First-principles data

According to rev-vdW-DF2, the band of the Mo-H stretch of MoH bonded to three Cl and O (one mode per cell) at the reacting site after the step O-MoCl4* + SiH4 → O-MoHCl3* + SiH3Cl (earlier: MoCl5 binds at O-H and loses Cl as HCl) on OH-terminated α-cristobalite SiO2(101) with 4.9 single Si-OH groups per nm² (slab model with a cell area of 1.6 nm²) (remark: the product may have lower forms) has a mean length of the stretching bonds of 1.677 Å.

According to optB88-vdW//rev-vdW-DF2, the decomposition of adsorbed SiBr3Cl to adsorbed SiBr3 and adsorbed Cl on silicon-terminated HfSi(210) (indexed with b < c < a) (remark: the same calculation in rev-vdW-DF2 missed its lab check; the path may rise further; only an estimate, as no saddle converged; further bonds break past the saddle) has an activation barrier from the adsorbed reactant of 0.00 eV and an energy of the transition state relative to the gas-phase reactant of -0.96 eV.

At the r²SCAN+rVV10 level, the band of the bend of GeH bonded to three Si (2 modes per cell) at the reacting site before the step O-H* + HfCl4 → O-HfCl3* + HCl on Si0.5Ge0.5(100), with OH on each dimer's Si and H on its Ge, on alternate sides of the row (1.2 nm² cell) (remark: one random arrangement of the alloy) shows a harmonic wavenumber (intensity-weighted mean) of 566 cm-1 and a harmonic wavenumber with D in place of H of 405 cm-1.

According to harmonic transition-state theory on rev-vdW-DF2, the reaction Ru(CH2CHCH2)2(cod)* → Ru(cyclo[CCH2CH2CHCHCH2CH2CH])(CH2CHCH2)2* + H* on Ru(0001) precovered with 10.1 H per nm² (1.59 nm² cell, cod: 1,5-cyclooctadiene) (remark: this method missed its lab check on clean surfaces' barriers; the search may have missed a lower arrangement of the layer; may be too fast, as any rise to the separated fragments isn't counted) has a log10 of the forward rate constant in s⁻¹ (200 °C) of 2.1, a log10 of the forward rate constant in s⁻¹ (300 °C) of 3.9 and a log10 of the forward rate constant in s⁻¹ (400 °C) of 5.2.